Calculated properties

| Crystal | System | Method | Remark | SAM formation energy per molecule vs the unfunctionalized surface and gas-phase precursor (negative if exothermic) [eV] |
|---|---|---|---|---|
| bare Cu(111) | ordered monolayer of the carboxylic acid C19H38O2 (R-COOH → RCOO* + ½ H2, R = octadecyl), 4.55 molecules per nm², 1 per cell | optB88-vdW on rev-vdW-DF2 geometries | not checked against measurements | -2.81 |